First-principles data

compound, case, method, remark, isotropic ²⁹Si hyperfine coupling a [MHz], axial ²⁹Si hyperfine coupling b (A∥ = a + 2b) [MHz]
4H-silicon carbide, "substitutional Cd impurity at the Si site (Cd_Si), 4H polytype, charge -1, spin 1/2, on the hexagonal site of Si, about C1 symmetry, nucleus: Si with 4 C at 1.85 to 1.89 Å, 1.85 Å from the atom with the most spin", PBEsol on HSE06 geometries, the isotropic part lacks core polarization, 16.6, -1.25